At the DD-PBE0 on HSE06 geometries level, Fe_Ga-Be_i in GaN (charge +1, spin 2, about Cs symmetry, nucleus: Fe with 4 N at 1.93 to 2.19 Å and 1 Be at 2.24 Å, part of the defect and with the most spin) (remark: transition-metal guests' couplings missed their lab check; the orbital term is left out, and may be large) shows an A_iso(⁵⁷Fe) of -5.77 MHz and an anisotropic ⁵⁷Fe hyperfine coupling constant b (A∥ = a + 2b) of 5.46 MHz.

At the r2SCAN on r2SCAN+rVV10 geometries level, a C atom (in C3H9NOZr; bonded to 3 H and N) of the adsorbed product of the step (O)2Zr(NEtMe)2* + H2O → (O)2Zr(NEtMe)(OH)* + HNEtMe (earlier: Zr(NEtMe)4 binds at O-H and loses NEtMe as HNEtMe, then the grafted group loses NEtMe as HNEtMe to another O-H) on hydroxylated (-111) surface of monoclinic ZrO2 with 4.5 bridging OH groups per nm² (at a coverage of 0.75/nm²) (remark: the product may have lower forms) shows a ground-state QTAIM charge of C of 0.39 e, a net Bader charge of the core-ionized carbon atom, core-hole charge included of -0.75 e and a gain in QTAIM electron population of the adsorbate due to the core hole (exaggerates the charge transfer) of 0.17.

According to optB88-vdW//rev-vdW-DF2, Sc(Me-amd)Cp2 adsorbed on Sc/Si-terminated ScSi(010) (axes c < a < b) (Me-amd: N,N'-dimethylacetamidinate) (remark: the same calculation in rev-vdW-DF2 missed its lab check on binding energies; an adsorbate's ring lies on the surface, and has nearly left its metal; some starts fell apart, so it may be short-lived) has a harmonic ΔG_ads at 200 °C, 10 Pa of -1.07 eV, a harmonic ΔG_ads at 300 °C, 10 Pa of -0.71 eV and a harmonic ΔG_ads at 400 °C, 10 Pa of -0.35 eV.

At the HSE06 hybrid DFT level, N on O's site near the interface of amorphous HfO2 on amorphous In2O3 (5.5 Å into the amorphous In2O3 from interface 1) (remark: one site in one model; shallow levels aren't counted; includes a wider rearrangement of the stack; a lower state of another sort isn't counted) shows a stable charge state at the VBM of amorphous In2O3 of 7 e and a stable charge state at the CBM of amorphous In2O3 of 5 e.

According to B2GP-PLYP-D3(BJ)//ωB97X-D3(BJ), the gas-phase dissociative electron attachment e⁻ + BMe2(Me-amd) → BMe2⁻ + Me-amd (Me-amd: N,N'-dimethylacetamidinato) (remark: not checked against measurements) has a 0 K thermochemical threshold energy of 5.22 eV.

At the r2SCAN with half a core hole level, an O atom (neighbours Ga at 1.83 Å (which has 4 O), In at 2.12 Å (4 O), In at 2.13 Å (4 O); 2.69 Å from the defect) at an O vacancy (charge 0; the missing O was bonded to 3 In; nearest metals In at 1.4 Å, In at 2.1 Å, In at 2.2 Å, Ga at 3.1 Å and Zn at 3.3 Å) in amorphous In-Ga-Zn oxide (In:Ga:Zn = 2:3:1) (remark: such values missed their lab check; a learned potential made the glass) shows an O K-edge NEXAFS onset shift referenced to the same atom without the defect of -0.96 eV and an O K-edge XAS centroid shift vs. the same atom in the defect-free structure of -0.32 eV.

At the ωB97X-D3(BJ) level, the gas-phase oxidative addition Ru(dmbd)(CO)2 + H2S → RuH(dmbd)(SH)(CO)2 (dmbd: 2,3-dimethylbutadiene) shows a Ru partial charge in the first reactant (Hirshfeld scheme) of 0.30 e, a length of the reacting S–H bond in the second reactant of 1.34 Å, a Mayer bond order of the reacting S-H bond in the second reactant of 0.99 and a Hirshfeld charge on S in the second reactant of -0.13 e.

At the rev-vdW-DF2 level, an ordered monolayer of the alkyne C14H26 (R-C≡CH → RCC* + ½ H2, R = dodecyl) on (111) face of bare aluminum (3.63 molecules/nm², 1 per cell) (remark: not checked against measurements) shows a work function Φ of the uncoated substrate of 4.27 eV.

According to r2SCAN meta-GGA, Cu substituting for Ni at the (111)[1-10] Σ3 symmetric tilt grain boundary in fluorite-type NiSi2 (most favorable segregation site, 1 solute per 0.88 nm²) has a d_min(Cu-Si) at the Cu solute of 2.34 Å, a Bader partial charge of the Cu impurity atom of -0.62 e and an atomic volume of the Cu solute (Voronoi) of 13.8 Å^3.

At the PBEsol ΔSCF on r2SCAN geometries level, Br_Te in CdTe (charge +1, atom: Cd with 3 Te at 2.80 Å and 1 Br at 3.02 Å, 3.0 Å from the defect) (remark: such values missed their lab check, which had only other elements) shows a Cd 3d core-level shift (CLS) referenced to the ideal bulk crystal of 0.50 eV.

According to vdW-DF2, W(NtBu)2(NMe2)2 adsorbed on bare Ta(110) (undissociated, 0.81 molecules/nm²) (remark: at best metastable, as a reacted form is lower in r2SCAN+rVV10) has a shortest adsorbate–surface W–Ta distance of 2.78 Å.

At the r2SCAN+rVV10 level, EtSH adsorbed on hydroxylated α-Al2O3(0001), with 5.1 terminal OH and 5.1 bridging OH per nm² (undissociated, 0.73 molecules/nm²) shows a Bader charge on the adsorbate (net, positive for electron loss) of 0.06 e and an E_vac(after adsorption) − E_vac(before adsorption) of -0.38 eV.